{"formula": "IGZO (InGaZnO4)", "sg": "P2/m", "case": "interstitial O paired with substitutional Hf on the In site, Ga and Zn ordered in rows, charge 0, spin 1/2, on the In site with 6 O at a mean 2.19 Å, about Cs symmetry, nucleus: O with 1 O at 2.02 Å, 1 Zn at 2.07 Å, 1 Hf at 2.08 Å and 1 In at 2.08 Å, part of the defect and with the most spin, mean of 2 alike", "xc": "HSE06", "remark": "this charge is never the stable one", "a_iso(¹⁷O) [MHz]": -64.6, "b(¹⁷O) in A∥ = a + 2b [MHz]": -81.9, "¹⁷O quadrupolar coupling constant C_Q [MHz]": -5.46, "EFG asymmetry (V_xx − V_yy)/V_zz": 0.33, "spin density integrated over the atom's Voronoi cell [electrons]": 0.488, "integrated s spin density inside the atomic PAW sphere [electrons]": 0.011}
{"formula": "alpha-quartz silica", "sg": "P3221", "case": "substitutional F on the O site paired with substitutional As on the Si site, charge -1, spin 1/2, about C1 symmetry, nucleus: O with 2 Si at 1.60 to 1.61 Å, 3.45 Å from the atom with the most spin", "xc": "HSE06", "remark": "this charge is never the stable one", "a_iso(¹⁷O) [MHz]": -9.04, "b(¹⁷O) in A∥ = a + 2b [MHz]": -0.91, "¹⁷O quadrupolar coupling constant C_Q [MHz]": -5.35, "EFG asymmetry (V_xx − V_yy)/V_zz": 0.18, "spin density integrated over the atom's Voronoi cell [electrons]": 0.018, "integrated s spin density inside the atomic PAW sphere [electrons]": 0.001}
{"formula": "monoclinic hafnia", "sg": "P21/c", "case": "substitutional Ru on the Hf site, charge -3, spin 1/2, about C1 symmetry, nucleus: O with 3 Hf at 2.04 to 2.13 Å, 3.14 Å from the atom with the most spin", "xc": "HSE06", "remark": "this charge is never the stable one", "a_iso(¹⁷O) [MHz]": -2.41, "b(¹⁷O) in A∥ = a + 2b [MHz]": -0.59, "spin density integrated over the atom's Voronoi cell [electrons]": 0.005, "spin-up minus spin-down p occupation in the atom's PAW sphere [electrons]": 0.001}
{"formula": "corundum (aluminum oxide)", "case": "substitutional Si on the Al site, charge 0, spin 1/2, about C3 symmetry, nucleus: O with 1 Si at 1.73 Å and 3 Al at 1.88 to 2.10 Å, 1.73 Å from the atom with the most spin, mean of 3 alike", "xc": "DD-PBE0 on HSE06 geometries", "remark": "this charge is never the stable one", "a_iso(¹⁷O) [MHz]": -91.9, "b(¹⁷O) in A∥ = a + 2b [MHz]": -7.68, "spin density integrated over the atom's Voronoi cell [electrons]": 0.050}